Simulation summary

## orthorhombic YCoGe₂ (space group #63), J ∥ [001] on (100), single crystal, Fuchs-Sondheimer-type diffuse surfaces with p = 0
r²SCAN + a Boltzmann size-effect model results
remark: not checked against measurements; its bulk resistivity comes from a calculation that missed its lab check
line resistivity at 295 K (5 nm CD, aspect ratio 1): 26.1 micro-ohm cm
line resistivity at 295 K (10 nm CD, aspect ratio 1): 20.2 micro-ohm cm
line resistivity at 295 K (20 nm CD, aspect ratio 1): 17.1 micro-ohm cm